Simulation summary

At the r2SCAN level, Li2SnMg2Te4 (C2/m) shows an average nearest-neighbor distance at the 8-coordinate Li site of 3.553 Å.